First-principles data

At the PBEsol+D3(BJ) level, Mg2Cu3Si in P63/mmc shows a density of states within about 0.4 eV of the Fermi energy of 0.230 states/eV per atom.

At the MS-B86bl level, Mn<sub>Fe</sub><sup>×</sup> in rhombohedral manganese iron tantalum oxide Mn<sub>2</sub>FeTaO<sub>6</sub> in #146 (supercell size: 40 atoms) shows a total spin moment m<sub>s</sub> of the cell of 21 Bohr magnetons and a maximum site-projected spin moment of 4.464 Bohr magnetons.